Zn2SSe in P3m1, +1% uniaxial strain along [0001] by DFT-PBEsol => hole mass (harmonic mean over directions) 0.331 m_e, energy relative to the unstrained cell 0.655 meV/atom, uniaxial stress, positive in tension 1.123 GPa
GeSi3O8 in P3, -1.6% uniaxial strain along [0001] by DFT (LDA) => hole mass (harmonic mean over directions) 1.767 m_e
InScSe3 in P63/mmc by DFT-PBE (remark: doubtful: the gap is so narrow that the bands may be inverted) => hole mass (harmonic mean over directions) 0.067 m_e
Ga2AlBN4 in Pm by DFT-r2SCAN (remark: doubtful) => hole mass (harmonic mean over directions) 0.572 m_e
ordered Sn0.5Si0.5C in P63mc by revPBE => hole mass (harmonic mean over directions) 0.521 m_e
Lu2NAs in P3m1 by DFT-PBEsol (remark: doubtful) => hole mass (harmonic mean over directions) 1.026 m_e
InAl2F9 in P4/mmm, at 3 GPa by DFT (LDA) => hole mass (harmonic mean over directions) 2.723 m_e
HfTi2SiO8 in Pmm2 by DFT-PBE => hole mass (harmonic mean over directions) 1.919 m_e
La2SO6 in C2/c, +1.6% biaxial strain in the (010) plane by DFT-PBE (remark: doubtful) => hole mass (harmonic mean over directions) 2.946 m_e
NaBaHfBiO6 in F-43m, -2.25% uniaxial strain along [110] by DFT-r2SCAN (remark: doubtful) => hole mass (harmonic mean over directions) 1.462 m_e
Sn3SiO8 in C2/m by DFT-PBE => hole mass (harmonic mean over directions) 1.621 m_e
ordered BaZr0.5Ti0.5O3 in Fm-3m, at 5 GPa by DFT (LDA) => hole mass (harmonic mean over directions) 1.146 m_e